DFT results

crystal & symmetry & case & functional & remark & result \\
\hline
a-InGaZnO (In:Ga:Zn = 1:3:6) & - & O atom (bonded to 3 Ga; 3.57 Å from the defect) at an O vacancy (charge 0; the missing O was bonded to 1 In, 1 Ga and 2 Zn; nearest metals Zn at 1.6 Å, Zn at 1.7 Å, In at 2.2 Å, Ga at 2.4 Å and Zn at 2.8 Å) & r2SCAN & not checked against measurements; a learned potential made the glass; with the core hole its sign may differ & O 1s binding energy shift in the initial-state approximation, relative to the O mean in the pristine film -0.01 eV; initial-state O 1s core-level binding energy shift relative to the same atom in the defect-free structure -0.25 eV \\
hydroxylated m-HfO₂(1̄11) slab with 2.3 singly coordinated and 2.3 bridge-bonded OH groups per nm² of surface & - & C atom (in C11H19O2; bonded to H and 2 C) of reacted 2,2,6,6-tetramethyl-3,5-heptanedione (enol) (split into C11H19O2 (on Hf) and H (on O)), coverage 0.57 per nm² & r²SCAN+rVV10 & other products may be lower & bond length d(C-H) 1.08 Å; minimum bond distance r_min(C–C) 1.39 Å; largest bond length d(C–C) 1.41 Å; height relative to the topmost heavy atom of the surface before adsorption 2.3 Å \\
Zn₂SnO₄ (P₄₁₂₂) with substitutional Zr_Zn on 3.12% of Zn sites, 7.7×10²⁰ /cm³ & - & periodic array of neutral dopants, site beside 6 O, at the undoped r2SCAN lattice, site symmetry 2, no spin-orbit coupling & r2SCAN & not checked against measurements; another form is close in energy, and other methods may prefer it & number of conduction electrons per impurity atom 2 \\
W(001)/o-Hf₀.₅Zr₀.₅O₂/W(001) heterostructure with excess O at an areal density of 6.0 nm⁻² & - & Zr atom (bonded to 7 O at 2.04 to 2.49 Å; 2.9 Å from the defect's centre; 2.4 Å into the orthorhombic Hf0.5Zr0.5O2 from the electrode's outer plane that the polarization points towards) at a W vacancy (in the electrode's outer plane that the polarization points towards) in a stack & LAK ΔSCF on r²SCAN geometries & atoms' shifts narrowly missed their lab check; one small model of the interface; the stack has a lower, rebuilt form; includes a wider rearrangement of the stack; atoms move off their sites; a final state screened by an electron from the metal, up to 1 eV under the poorly screened one; the oxide's binding energies are probably too high & ΔBE (Zr 3d, Fermi-referenced solid minus vacuum-referenced ZrF₄ gas) -8.79 eV \\
Ni_Ta in ε-TaN(101̄1) (N termination, site depth 0.6 Å) & - & - & rev-vdW-DF2 & this method missed its lab check on pure metals & energy of substituting an atom from ferromagnetic solid nickel for tantalum, with the removed atom going to solid tantalum 1.26 eV; solute segregation energy (zero at the corresponding site 3.7 Å deep, negative where this site is more stable) -2.97 eV \\
tantalum hemicarbide & P3̄m1, no. 164 & migration of the Ir interstitial & RPBE on r²SCAN geometries & not checked against measurements & in-plane migration barrier, (001) plane 3.45 eV; upper bound on the migration barrier for three-dimensional diffusion 3.60 eV; solution energy at the highest saddle point, relative to bulk Ir 8.54 eV \\
BAs & F-43m & in shear on (110) along [1-10], other stresses relaxed & RPBE & - & shear component of the Cauchy stress at an imposed shear strain of 21% 17.6 GPa; shear component of the Cauchy stress at an imposed shear strain of 24.5% 19.2 GPa; shear component of the Cauchy stress at an imposed shear strain of 28% 20.3 GPa; shear component of the Cauchy stress at an imposed shear strain of 31.5% 21.2 GPa; shear component of the Cauchy stress at an imposed shear strain of 35% 21.7 GPa; shear component of the Cauchy stress at an imposed shear strain of 38.5% 22.1 GPa \\
a single Pt adatom on Cu(110) under 3% of biaxial compression & - & - & transition-state theory on PBEsol with r²SCAN+rVV10's prefactor & not checked against measurements; the adatom is metastable, as it's lower once it enters or rearranges the surface; the prefactor is assumed, and may be tenfold off & Γex per path for adatom exchange with a surface atom at 25 °C 2.4e+09 s⁻¹; Γex per path for adatom exchange with a surface atom at 100 °C 9.1e+09 s⁻¹; Γex per path for adatom exchange with a surface atom at 250 °C 4.2e+10 s⁻¹ \\
a-InGaZnO (In:Ga:Zn = 2:1:3) & - & Zn atom (bonded to 5 O; 3.17 Å from the defect) at interstitial H (charge -1; as H on metal; nearest metals In at 1.8 Å, Ga at 1.9 Å, Zn at 2.5 Å, Zn at 3.2 Å and In at 3.3 Å) & LAK on r²SCAN geometries & such values missed their lab check; a learned potential made the glass; usually not the lowest form at this charge; includes a lasting rearrangement of the glass & ⁶⁷Zn NQCC (C_Q) -25.4 MHz \\
Ti₂AlC & P6₃/mmc, no. 194 & Li_Al center & PBEsol on r²SCAN geometries & not checked against measurements; a structure wasn't relaxed in its final electronic state & dissolution energy of Li with elemental bulk Li and Al as reference states 1.82 eV \\
Ge(100)-(2×1), with one H on each dimer atom & - & adsorbed product of the step Ge-H* + AlMe3 → Ge-AlMe2* + CH4, coverage 0.78 per nm² & r²SCAN on r²SCAN+rVV10 geometries & the product may have lower forms & vacuum-level shift upon adsorption (vs. the adsorbate-free surface) -0.28 eV \\
reaction Al(CH3)2Cl* → Al(CH3)Cl* + CH3* on Al-terminated γ-TiAl(110) precovered with 7.3 Br per nm² & - & 1.37 nm² cell & rev-vdW-DF2 & this method missed its lab check on clean surfaces' barriers; the layer has a lower arrangement that the search missed; the barrier may be too high, as the path starts above the reactants' lowest state; the surface itself rearranges; may include a further rebuilding of the surface; any barrier to entering the layer is left out & apparent activation energy relative to the gas-phase reactant -0.34 eV \\
gas-phase dissociative electron attachment e⁻ + Co(NH2)(iPr-amd) → Co(NH2)⁻ + iPr-amd & - & iPr-amd: N,N'-diisopropylacetamidinato & PBE0-D3(BJ)//ωB97X-D3(BJ) & not checked against measurements & thermochemical onset at 0 K 3.00 eV \\
interstitial C near SiO₂ on the (0001)/(000-1) faces of 4H-SiC, model 3 & - & 3.6 Å into the 4H-SiC from interface 2, the C face, (000-1), of 4H-SiC against SiO2, bonded to 1 C + 3 Si at charge +2, bonded to 1 C + 3 Si at charge -2, Fermi level at the VBM of 4H-SiC, against graphite & r2SCAN & one site in one model; includes a wider rearrangement of the stack; its depth differs with its charge; not checked against measurements & formation energy (q = -1) 7.06 eV \\
wurtzite AlN & P63mc & Zn on Al's site next to Zn on Al's site, in its lowest form at each charge & DD-r²SCAN & not checked against measurements & minimum principal component of the elastic dipole tensor, charge state -1, Fermi level at the valence band maximum (positive for expansion) 2.1 eV; intermediate principal value of the force dipole tensor (elastic dipole, positive for dilation of the crystal) in the -1 charge state, EF at the valence band top 15.7 eV; largest principal value of the elastic dipole tensor in charge state -1 with the Fermi level at the VBM (positive for lattice expansion) 15.9 eV \\
reaction Ru(tmm)(CO)3* → Ru(CO)3* + tmm* on Ru(0001) precovered with 7.5 CO per nm² & - & 1.59 nm² cell, tmm: trimethylenemethane & harmonic transition-state theory on r²SCAN+rVV10//rev-vdW-DF2 & the same calculation in rev-vdW-DF2 missed its lab check on clean surfaces' barriers; a lower path may have been missed; only an estimate, as no saddle converged; may be too fast, as any rise to the separated fragments isn't counted & log10 of the forward rate coefficient in s⁻¹ at 200 °C 2.9; log10 of the forward rate coefficient in s⁻¹ at 300 °C 4.7; log10 of the forward rate coefficient in s⁻¹ at 400 °C 6.0; common logarithm of the reaction probability per surface collision from the gas phase at 300 °C, layer blocking not included 0.0 \\
reaction Mo((CH3)3CN)2(N(CH3)2)2(g) + 2 SiH2I2(g) → MoSi2(s) + 2 CH3C(CH2)CH3(g) + 2 CH3NCH2(g) + 4 H2(g) + 2 I2(g) + N2(g) & - & - & ωB97M-V with measured sublimation enthalpies and rev-vdW-DF2's formation energy of the solid & this method missed its lab check & ΔrH(298 K) 2.88 eV \\
reaction Cu(P(CH3)3)(acac)* → Cu(P(CH3)3)* + acac* on Al/Cu-terminated η2-CuAl(001) (axes b < c < a) & - & acac: acetylacetonate & harmonic transition-state theory on optB88-vdW//rev-vdW-DF2 & the same calculation in rev-vdW-DF2 missed its lab check on barriers & log10 of the forward rate coefficient in s⁻¹ at 200 °C 9.7; log10 of the forward rate coefficient in s⁻¹ at 300 °C 10.2; log10 of the forward rate coefficient in s⁻¹ at 400 °C 10.5; log₁₀(k_−1/s⁻¹), reverse step, per site with θ = 1 for each reacting adsorbate, T = 300 °C 4.9; log10 of the reactive uptake coefficient per gas-surface collision at T = 300 °C 0.0 \\
transition state in the aqueous cleavage of the Ge-Si bond of GeH(SiH3)(OH)-SiH3 (a cluster model of SiGe) by HF2⁻ with NH4⁺ & - & 3 further explicit waters, etchant at 1 mol/L, its parts already together, direct path with no adduct; at this point: Ge-F forms, Ge-Si breaks and 2 H transfers & B3LYP-D4/C-PCM & - & Ge–Si distance to the leaving group 3.480 Å; abs(ν_imag) 670 cm⁻¹; forming Ge–F bond distance 1.848 Å; angle between the incoming and leaving groups at the reaction center 165 ° \\
an O dangling bond (backed by one Si) near the interface of SiO2 on Si0.5Ge0.5(001) strained to Si & - & 5.3 Å into the amorphous SiO2 from interface 1, total charge 0, reaction: O-H → bare O + H on a nearby anion & r²SCAN + harmonic transition-state theory & one path at one site in one model; only H's modes are counted; no tunnelling; not checked against measurements & forward H/D kinetic isotope effect at 125 °C 2.6; forward H/D kinetic isotope effect at 400 °C 2.0; H/D KIE for the reverse step at 125 °C 2.7; H/D KIE for the reverse step at 400 °C 2.0 \\
perovskite-type NaTaO₃ & - & (111) film at 0% biaxial strain, space group Pnma & PBEsol & not checked against measurements; functionals give different space groups & strain energy referenced to the fully relaxed, stress-free cell 0.9 meV per formula unit; average in-plane stress (tensile positive) -0.5 GPa \\
gaseous Ir(CH3S)F5 & - & - & ωB97M-V//ωB97X-D3(BJ) & spin-contaminated; a ground state's spin is unsure; strong spin-orbit coupling is left out & energy of the quartet relative to the doublet 0.1 kJ/mol \\
a-InGaZnO (In:Ga:Zn = 3:1:2) & - & O atom (bonded to 2 In and 1 Zn; 2.75 Å from the defect) at interstitial H (charge -1; as H on metal; nearest metals Zn at 1.7 Å, In at 1.8 Å, In at 2.8 Å, In at 2.8 Å and Ga at 3.4 Å) & LAK on r²SCAN geometries & such values missed their lab check; a learned potential made the glass; usually not the lowest form at this charge & ¹⁷O quadrupole coupling constant (C_Q) 4.07 MHz \\
surface reaction cyclo[CH(SiCl)CHCHCHCH](ads) → cyclo[CH(Si)CHCHCHCH](ads) + Cl(ads) on ScSi(010) with Sc/Si termination (cell with c < a < b) & - & - & harmonic transition-state theory on RPBE//rev-vdW-DF2 & - & log10 of the forward rate coefficient in s⁻¹ at 200 °C 12.5; log10 of the forward rate coefficient in s⁻¹ at 300 °C 12.4; log10 of the forward rate coefficient in s⁻¹ at 400 °C 12.4; log₁₀(k_−1/s⁻¹), reverse step, per site with θ = 1 for each reacting adsorbate, T = 300 °C -2.1 \\
zirconium orthosilicate & I4₁/amd, no. 141 & P_Si center, charge -2, spin 1/2, about C1 symmetry, nucleus: O with 1 P at 1.83 Å and 2 Zr at 2.04 to 2.09 Å, 1.83 Å from the atom with the most spin & HSE06 & this charge is never the stable one & isotropic part of the ¹⁷O hyperfine tensor -123 MHz; anisotropic part b of the ¹⁷O hyperfine interaction (A∥ = a_iso + 2b) -17.3 MHz; N↑ − N↓ in the atom's Voronoi cell 0.121 electrons; s-orbital spin population in the atom's PAW sphere 0.014 electrons; p-orbital spin population in the atom's PAW sphere 0.081 electrons \\
decomposition of surface-bound CHCHCHCHCCH to surface-bound CHCHCCHCCH and hydrogen adatom on Ir(100) & - & - & rev-vdW-DF2 & not checked against measurements & reaction energy with each species adsorbed separately -0.09 eV \\
heavily zinc-doped GaAlAs₂ (P-4m2) with 12.5% aluminum-site substitution (1.4×10²¹ cm⁻³) & - & ordered alloy, periodic array of neutral dopants, at the undoped r2SCAN lattice, no spin-orbit coupling & HSE06 on r²SCAN geometries & not checked against measurements & penetration of the Fermi level into the valence band of the impurity-free host with as many holes in a uniform negative background 0.297 eV \\
RuSi & Pm-3m & in shear on (123) along [11-1], other stresses relaxed & r2SCAN & - & min. phonon freq. (7% shear strain, small-supercell q-points, excl. Γ acoustic modes, imaginary if < 0) 3.20 THz; min. phonon freq. (10.5% shear strain, small-supercell q-points, excl. Γ acoustic modes, imaginary if < 0) 1.37 THz \\
polar orthorhombic (Pca21) HfO2 with La on 6.25% of the cation sites and compensating vacancies on 1.56% of the O sites & - & (111) film at -3% biaxial strain, one quasi-random Hf30La2O63 cell, uniform polarization reversal with oxygen crossing the cation planes, through Pbcm & LDA & the same calculation in r2SCAN+rVV10 missed its lab check; real films switch at far lower fields & Ec,int from the path's maximum slope, forward direction 14.6 MV/cm; Ec,int from the path's maximum slope, backward direction 16.7 MV/cm \\
niobium monocarbide & Fm3̄m, no. 225 & Mn diffusion by exchange with a vacancy, on Nb's site, paired with a vacancy of Nb & optB86b-vdW on r²SCAN geometries & - & m_Mn, lowest-energy state 2.39 μB \\
Si dangling orbital (•Si≡Ge2O) in the near-interface region of HfO₂/SiO₂ on (001)-oriented Si₀.₇₅Ge₀.₂₅ strained to the Si lattice & - & 0.4 Å into the Si0.75Ge0.25 from interface 4, the lower (001) face of Si0.75Ge0.25 against SiO2, total charge 0, reaction: Si-H + H2S → Si-SH + H2 & r2SCAN & one path at one site in one model; the products have a lower arrangement; not checked against measurements & reverse barrier 1.04 eV; ΔE = E_final − E_initial 0.48 eV \\
diplatinum silicide & I4/mmm, no. 139 & unsupported Ø 0.45 nm nanowire with [100] axial orientation, made, 4 atoms per repeat, as Pt2Si2, 300 K, current along the wire & RPBE on rescaled r²SCAN geometries & not checked against measurements & ballistic Landauer conductance at μ − EF = -0.2 eV 2.26 G₀; ballistic Landauer conductance at μ − EF = -0.1 eV 1.11 G₀; ballistic Landauer conductance at μ − EF = +0.1 eV 1.43 G₀; ballistic Landauer conductance at μ − EF = +0.2 eV 1.98 G₀ \\